Computed values

Formula & Space group & Functional & Remark & ΔHf [eV/atom] \\
\hline
CdRbP & P4/nmm & r²SCAN & - & -0.45 \\
HZnOF & Pnma & TPSS & doubtful: it includes the strain energy of another functional's geometry & -1.57 \\
Hg2SeTe & I-42d & SCAN+rVV10 & - & -0.16 \\
Y2B & R-3m & SOGGA & - & 0.07 \\
Al3Se2S2 & C2/m & HSE & - & -0.89 \\
MoW2 & Cmmm & HSE & doubtful: it includes the strain energy of another functional's geometry & 0.00 \\
SnGe & Cm & PET-MAD-S 1.6 (machine-learned potential) & - & 0.23 \\
GaCuZr & F-43m & r²SCAN & - & -0.45 \\